Computed values

PBEsol gives the band of the bend of OH bonded to Si (the lower in wavenumber of 2 such; one mode per cell) at the reacting site after the step O-SiH2I* + H2O → O-SiH2(OH)* + HI (earlier: SiH2I2 binds at O-H and loses I as HI) on α-cristobalite SiO2(101) with 4.9 single silanols per nm² (1.6 nm² cell) (remark: not checked against measurements; the product may have lower forms) an infrared band strength per cell for out-of-plane polarisation of 13 km/mol.

rev-vdW-DF2 gives the band of the bend of SiH bonded to three Si (4 modes per cell) at the reacting site after the step SiH2Cl2(g) → SiH2Cl* + Cl* (at two bonded surface atoms (bare Si and bare Ge)) on H/Si(110) (H-capped everywhere but the reacting site) (1.3 nm² cell) (remark: not checked against measurements; the product may have lower forms) an infrared band strength per cell for out-of-plane polarisation of 1.4 km/mol.

PBEsol gives the band of the O-H stretch of OH bonded to Ga (one mode per cell) at the reacting site after the step O-AlCl2* + H2O → O-AlCl(OH)* + HCl (earlier: AlCl3 monomer binds at O-H and loses Cl as HCl) on amorphous InGaZnO4 with 6.9 OH per nm² (1.2 nm² cell) (remark: not checked against measurements; one small patch, and a learned potential made the glass; the product may have lower forms; rough, from few k-points) a sum of the two in-plane components of the infrared intensity per cell of 7.7 km/mol.